1. wurtzite AlN (space group P63mc), B on Al's site next to Mg on Al's site, charge 0, spin 1/2, about Cs symmetry, nucleus: Al with 4 N at 1.87 to 1.90 Å, 1.9 Å from the atom with the most spin: DD-PBE0 on HSE06 geometries (remark: the isotropic part lacks core polarization) isotropic ²⁷Al hyperfine coupling a -25.1 MHz, axial ²⁷Al hyperfine coupling b (A∥ = a + 2b) 1.41 MHz
2. alpha-aluminum oxide, interstitial Ir, charge -2, spin 1/2, about C1 symmetry, nucleus: Al with 4 O at 1.78 to 1.92 Å and 1 Ir at 2.21 Å, 2.21 Å from the atom with the most spin: HSE06 (remark: a lower, rearranged state exists; the isotropic part lacks core polarization) isotropic ²⁷Al hyperfine coupling a -14.9 MHz, axial ²⁷Al hyperfine coupling b (A∥ = a + 2b) 0.72 MHz